Simulation summary

Formula; Symmetry; Functional; Effective mass of electrons [m_0]
CdZn5S4TeSe; Cm; PBEsol; 0.13
ordered Mg₀.₅Zn₀.₅SiP₂; P2₁; r2SCAN; 0.31